When substitutional Tc on the Al site in aluminum nitride (AlN) (charge +2, spin 1, about C3v symmetry, nucleus: Al with 4 N at 1.87 to 1.96 Å, 3.19 Å from the atom with the most spin, mean of 3 alike) is calculated with DD-PBE0 on HSE06 geometries, the e²qQ/h of ²⁷Al is 6.99 MHz and the Voronoi atomic spin population ρ is 0.010 electrons.

When Ta in an interstitial position in alpha-Al2O3 (charge -1, spin 1, about C1 symmetry, nucleus: Al with 3 O at 1.78 to 1.90 Å, 2.61 Å from the atom with the most spin) is calculated with DFT-HSE06 (remark: this charge is never the stable one; the ground state is unsure), the e²qQ/h of ²⁷Al is -12.5 MHz, the η_Q is 0.13, the Voronoi atomic spin population ρ is 0.093 electrons, the local s-channel spin population (PAW-sphere projection) is 0.010 electrons, the atomic p spin population ρ_p (PAW sphere) is 0.018 electrons and the d contribution to the site's PAW-sphere spin magnetisation is 0.009 electrons.